## GeSi5 (P3m1)
GGA-PBE results
lattice parameter along the a axis: 3.904 angstrom
unit cell dimension c: 19.11 angstrom

## InAlAsSb (11-20) (R3m), film thickness 3.9 Å
GGA-PBE results
conduction band minimum below the vacuum level: 3.86 eV

## TiSiGe (100) (C2/m), film thickness 20.6 Å
GGA-PBEsol results
E_vac − E_F: 4.24 eV

## 1T'-molybdenum ditelluride, isolated sheet, 1 layer thick
PBE+D3(BJ) results
cleavage energy: 0.58 J m-2

## copper aluminum fluoride CuAlF4 (Cmmm)
HSE03 results
calculated E_g: 2.78 eV

## Mo-Pb compound MoPb2 (P6222), (0001) surface plane, film thickness 10.1 Å
GGA-PBEsol results
E_vac − E_F: 4.18 eV

## cubic boron arsenide (110), film thickness 15.2 Å
HSE06@PBE results
calculated E_g: 1.05 eV
experiment: BAs (cubic, F-43m): band gap = 2.1 eV (single crystal, (110) face, approximate, interior of cleaved surface, p-type, possible tip-induced band bending, scanning tunnelling spectroscopy)

## Nb4CN4 (I4/m)
GGA-PBE results
DOS near E_F (about ±0.4 eV): 0.234 states/eV per atom
energy relative to the composition-weighted average of Nb4N5 and Nb4C5 in their I4/m forms: -1.426 meV/atom

## Ca-Ag compound CaAg (P4/mmm)
LDA results
DOS near E_F (about ±0.4 eV): 0.687 states/eV per atom
unscreened plasma energy averaged over polarisation directions: 6.294 eV
in-plane Drude plasma frequency: 6.296 eV
free-carrier plasma energy in the c direction: 6.289 eV
mean ρ_0 × λ over crystal directions: 9.428 10⁻¹⁶ Ω m²
basal-plane resistivity scaling figure of merit (ρ_0λ): 9.435 10⁻¹⁶ Ω m²

## zirconium (Zr) (Fm-3m), (111) surface plane, film thickness 10.3 Å
r²SCAN results
DOS near E_F (about ±0.2 eV): 1.639 states/eV per atom

## CuPt-ordered Ga2PAs (R3m), point defect Te_As, 25% Te-doped
GGA-PBE results
lattice parameter along the a axis: 4.033 angstrom
unit cell dimension c: 19.89 angstrom
average of the 4 shortest interatomic distances from the doping site: 2.707 angstrom
ΔV/V (per-atom volumes): 4.888 %

## Si3Ge2Sn (Imm2), neutral point defect Va_Si (site 3 of 3), cell size N_atoms = 30
GGA-PBEsol results
average outward breathing displacement of the defect's nearest neighbours: -0.466 angstrom
greatest distance moved by any host atom: 1.778 angstrom

## indium gallium sulfide InGaS2, isolated sheet
r²SCAN results
conduction band minimum below the vacuum level: 4.19 eV

## Zr2Br3Cl5 (P1)
LDA results
remark: doubtful: it includes the strain energy of another functional's geometry
energy relative to the composition-weighted average of ZrCl4 and ZrBr4 in their P2/c forms: 2.077 meV/atom

## wurtzite ZnO (P63mc), (11-20) surface, 4.9 Å film
GGA-PBE results
mean nearest-neighbor separation: 1.919 angstrom
slab thickness d between the centres of the outermost atoms: 3.292 angstrom
shortest nearest-neighbor distance: 1.885 angstrom

## palladium platinum telluride PdPtTe4 (C2/m)
SevenNet-l3i5 (machine-learned potential) results
Debye temperature (elastic): 161.2 K